DFT results

Q: What does LDA give for the (110) surface of CaLaAgTe3 (P21/m) (7.7 Å film)?
A: The ionization potential is 4.71 eV.

Q: What does r2SCAN+SOC give for a (100)-oriented TiCs₂ClBr₅ surface (I4mm, #107) (slab thickness = 3.7 Å) (remark: doubtful: it includes the strain energy of another functional's geometry)?
A: The surface energy σ is 0.13 J m⁻².

Task: estimate the HSE result for a (10-11)-oriented Zn₂Pt₃ surface (R-3m, #166) (slab thickness = 4.8 Å).
Answer: work function 4.80 eV

Q: What does HSE give for a (110)-oriented Zn₅ScMg₄ surface (P4/mmm, #123) (slab thickness = 6.9 Å) (remark: doubtful: the cells may differ in a second way, such as a distortion that only some of them made, so their differences needn't come from the stated change)?
A: The work function is 3.97 eV.

Task: estimate the OFR2 result for Mg at the Mn position in L12 Pt₃Mn (on 1 of 8 sublattice sites).
Answer: electronic density of states near the Fermi level (within about 0.4 eV) 0.758 states/eV per atom, degree of spin polarisation around EF 22.63 %, total magnetization of the cell 29 Bohr magnetons and maximum local spin moment 3.822 Bohr magnetons

Q: What does r²SCAN give for a (001) film of MgLa3Al (about 11 Å thick ({110} on the underlying tetragonal axes))?
A: The work function is 3.24 eV.

Q: What does PET-OMat-S (machine-learned potential) give for AlCuFe (P4/nmm, #129) (remark: without LO-TO splitting)?
A: The top zone-centre optical mode is 316 1/cm.

Task: estimate the GGA-PBEsol result for Al₃Ni₁₂V₂Zr₁₃ (Pm, #6) (large pair separation).
Answer: electronic density of states near the Fermi level (within about 0.4 eV) 0.871 states/eV per atom, degree of spin polarisation around EF 2.80 %, total magnetization of the cell 2.242 Bohr magnetons, maximum local spin moment 1.923 Bohr magnetons and pair interaction energy (negative = attractive) 0.013 eV

Task: estimate the r²SCAN result for SnAu₂BaSe₂S₂ (C2, #5).
Answer: enthalpy of formation -0.86 eV atom⁻¹

Task: estimate the PBEsol+SOC result for TiNbMnRu (P4mm).
Answer: computed energy band gap 0.00 eV

Task: estimate the r2SCAN+rVV10 result for a neutral Zn vacancy (site 2 of 3) in Zn₃Sc₂O₆ (R3m, #160) (periodic cell with 44 atoms).
Answer: total magnetization of the cell 2 Bohr magnetons and maximum local spin moment 0.511 Bohr magnetons

Task: estimate the TASK result for C at the O position (site 3 of 4) in monoclinic lanthanum tantalate (6.25% C substitution).
Answer: total magnetization of the cell 1.999 Bohr magnetons and maximum local spin moment 0.772 Bohr magnetons

Q: What does AM05 give for Mo₆V (C2/m, #12)?
A: The electronic density of states near the Fermi level (within about 0.4 eV) is 0.584 states/eV per atom.

Q: What does GGA-PBEsol give for a neutral Sb vacancy in BaMg2Sb2 (I4/mmm) (45-atom cell) (remark: doubtful)?
A: The total magnetization of the cell is 0.240 Bohr magnetons and the maximum local spin moment is 0.014 Bohr magnetons.

Task: estimate the HSE result for a neutral Sn-on-Ge antisite (next to 3 Ge and 1 Sn) in Sn2Ge3 (I41) (30-atom cell).
Answer: electronic density of states near the Fermi level (within about 0.4 eV) 0.026 states/eV per atom

Task: estimate the GGA-PBEsol result for W at the Sc position in GaPtSc (P-62m, #189) (11.1% W substitution).
Answer: electronic density of states near the Fermi level (within about 0.4 eV) 0.535 states/eV per atom

Q: What does r²SCAN give for NiPd₂Co (R3m, #160)?
A: The electronic density of states near the Fermi level (within about 0.2 eV) is 0.957 states/eV per atom, the degree of spin polarisation around EF is -71.19 % and the maximum local spin moment is 2.170 Bohr magnetons.

Task: estimate the r²SCAN result for Co at the Ir position in PdIrTi₆ (Pm-3, #200) (on 1 of 4 sublattice sites).
Answer: ΔE_sub 2.24 eV

Q: What does GGA-PBEsol give for a (010)-oriented CuLaO₃ surface (Ama2, #40) (slab thickness = 12.7 Å)?
A: The computed direct gap Eg,dir is 0.842 eV.

Q: What does HSE give for the (100) surface of Cs2SnBrI3 (Immm) (5.8 Å film) (remark: doubtful: the k-mesh, or the interpolation on it, may be too coarse)?
A: The surface energy σ is 0.06 J m⁻².

Q: What does r²SCAN give for MoV₂O₆ (P4₂/mnm, #136)?
A: The lattice parameter a is 4.662 Å, the unit-cell parameter c is 8.310 Å, the ρ_calc is 5.402 g/cm³, the mean NN distance is 1.913 Å and the separation of the closest pair of atoms is 1.881 Å.

Q: What does r²SCAN give for a slab model of the (100) surface of NiPt₂Fe (thickness of about 9 Å, with substitution of the outermost Fe by Ru)?
A: The net magnetization is 1.13 μB per atom.

Task: estimate the r²SCAN result for a (110)-oriented Sn₃InSe₄ surface (P4/mmm, #123) (slab thickness = 14.8 Å).
Answer: surface energy σ 0.22 J m⁻²

Task: estimate the r2SCAN+SOC result for Se at the B position in AlB2-type scandium diboride (on 1 of 16 sublattice sites).
Answer: electronic density of states near the Fermi level (within about 0.4 eV) 0.245 states/eV per atom

Q: What does HSE give for ordered In₀.₅Al₀.₅P₀.₅Sb₀.₅ (P3m1, #156)?
A: The enthalpy of formation is -0.25 eV atom⁻¹.

Task: estimate the MACE-MPA-0 (machine-learned potential) result for ZnAg₂Cu₄Ni (P4/mmm, #123).
Answer: bulk modulus B0 114 GPa

Task: estimate the HSE result for Ti₂Hf₅C₃N₄ (R3m, #160) (remark: doubtful: it includes the strain energy of another functional's geometry).
Answer: enthalpy of formation -1.46 eV atom⁻¹

Q: What does LDA give for the (110) surface of MnFeAs (F-43m) (9.6 Å film) (remark: doubtful)?
A: The net magnetization is 0.58 μB per atom.

Task: estimate the GGA-PBEsol result for IrV₂Ti (F-43m, #216).
Answer: electronic density of states near the Fermi level (within about 0.4 eV) 0.808 states/eV per atom

Task: estimate the r²SCAN result for Sn₂Ti₆O (P-3m1, #164).
Answer: V/N 16.0 Å^3/atom

Q: What does vdW-DF2 give for Ni₃RuSi₄ (R3, #146)?
A: The electronic density of states near the Fermi level (within about 0.4 eV) is 0.309 states/eV per atom.

Q: What does MACE-MPA-0 (machine-learned potential) give for ordered ZnS₀.₂Te₀.₁Se₀.₇ (C2, #5) (middle impurity pair) (remark: doubtful: the cell, or its vacuum, may be too small for this result)?
A: The pair interaction energy (negative = attractive) is -0.021 eV.